DFT results

We ran r²SCAN+rVV10 on Pd1 Te5 V1 in Cmcm and found that its volume is 26.7 Å³/atom. When Cl6 Fe1 Ni1 in C2/m is calculated with r²SCAN+U+rVV10, the volume is 22.6 Å³/atom. We ran r²SCAN on La3 Pt2 Ru1 in P4/mmm and found that its volume is 23.7 Å³/atom. We ran r²SCAN on Ca1 Cu1 Ga1 La1 O5 in Cm and found that its volume is 13.0 Å³/atom.